Computed values

According to DFT-PBEsol, WO2 (Fddd) has a density of states within about 0.4 eV of the Fermi level of 0.288 states/eV per atom.
At the rMS-RPBEl level, the (001) surface of Mo3Al2C (P4132) (6.8 Å film) shows a density of states within about 0.2 eV of the Fermi level of 0.654 states/eV per atom.
At the DFT-HSE06 level, tetragonal FeBiO<sub>4</sub>(1 1 0) surface (I4<sub>1</sub>md) (7.3 Å thin film) shows a work function of 6.30 eV.
According to DFT-r2SCAN, orthorhombic In<sub>4</sub>GaAs<sub>2</sub>Sb<sub>3</sub>(1 0 0) surface (Imm2) (8.9 Å thin film) has an ionization energy of 4.82 eV.
According to MS1, tetragonal TiCr<sub>5</sub>Si<sub>2</sub> (P-4m2) has a density of states within about 0.4 eV of the Fermi level of 0.600 states/eV per atom.
According to r2SCAN+rVV10, the (110) surface of Ba3Au (Cmcm) (8.4 Å film) has a density of states within about 0.2 eV of the Fermi level of 1.362 states/eV per atom.
According to r2SCAN+SOC, the (101) surface of CaRhSi (P4/nmm) (14.0 Å film) has a density of states within about 0.2 eV of the Fermi level of 0.539 states/eV per atom.
At the DFT-HSE06 level, orthorhombic Nb<sub>2</sub>WMoSi<sub>8</sub> (Cmm2) shows a density of states within about 0.4 eV of the Fermi level of 0.215 states/eV per atom.